First-principles data

r²SCAN predicts that aluminum fluoride oxide (P4₁2₁2) has a conduction-band effective mass of 0.46 m0. r2SCAN+rVV10 predicts that K₂ZnSiSe₄ (Fddd) has a conduction-band effective mass of 0.65 m0. r2SCAN+rVV10 predicts that RbNa2ScBr6 (R3) has a conduction-band effective mass of 20.00 m0. r²SCAN predicts that MnCm₆Si₂S₁₄ (P3) has a conduction-band effective mass of 1.70 m0. r²SCAN predicts that Na₃U₂TaN₆ (C2/m) has a conduction-band effective mass of 1.50 m0. r2SCAN+rVV10 predicts that KNaTl₂I₄ (P2/m) has a conduction-band effective mass of 0.56 m0. r2SCAN+rVV10 gives Th₂CBr₃ (C2/m) a conduction-band effective mass of 2.50 m0. r²SCAN predicts that BaCuCm₂O₅ (P4/mbm) has a conduction-band effective mass of 4.20 m0. r2SCAN+rVV10 predicts that C8H14O4 (P21/c) has a conduction-band effective mass of 6.40 m0. r2SCAN+rVV10 predicts that NaU₂O₂Br₆ (Immm) has a conduction-band effective mass of 39.00 m0. r²SCAN gives NaBi₃O₂(PO₄)₂ (P1) a conduction-band effective mass of 1.20 m0. r²SCAN gives Ba3BiRuIrO9 (Cc) a conduction-band effective mass of 21.00 m0.